First-principles data

DFT (LDA) run on BiRhCl6 in C2, #5 finished: computed direct band gap = 1.324 eV